- AsCa₄In₄Sb₃ (R3m): GGA-PBE (remark: doubtful: it includes the strain energy of another functional's geometry) energy of mixing from CaInSb and CaInAs in the R3m structure 3.666 meV/atom